Calculated properties

Crystal & Space group & Case & Method & Remark & Surface energy σ [J m-2] \\
\hline
La$_4$CoCl$_5$ & C2/m & (100) facet, 16.0 Å thick film & PBEsol & - & 0.09 \\
IrRhNi$_2$Al$_4$ & R-3m & (11-20) facet, 8.3 Å thick film & r2SCAN & - & 1.65 \\
Pd$_2$Te$_3$ & R-3m & (10-11) facet, 14.3 Å thick film & PET-OMat-S (machine-learned potential) & - & 0.43 \\
Ag2Cu7 & Immm & (110) surface, 6.3 Å film & EAM (force field) & - & 1.12 \\
Cs2RbMnO4 & Imm2 & (100) surface, 6.3 Å film & r2SCAN+rVV10 & doubtful: it includes the strain energy of another functional's geometry & 0.40 \\
Zr$_3$PtPd$_2$Zn$_3$ & P-62m & (10-10) facet, 18.5 Å thick film & r2SCAN & - & 1.93 \\
LiTaRuSi & F-43m & (110) surface, 19.1 Å film & rev-vdW-DF2 & doubtful: it includes the strain energy of another functional's geometry & 2.36 \\
La5Sn2Ge & Pbam & (010) surface, 19.0 Å film & PBEsol & - & 0.95 \\